Computed values

thortveitite (Sc2Si2O7) in C2/m, (110) surface, 15.2 Å film by DFT (r2SCAN) → calculated smallest direct gap 4.760 eV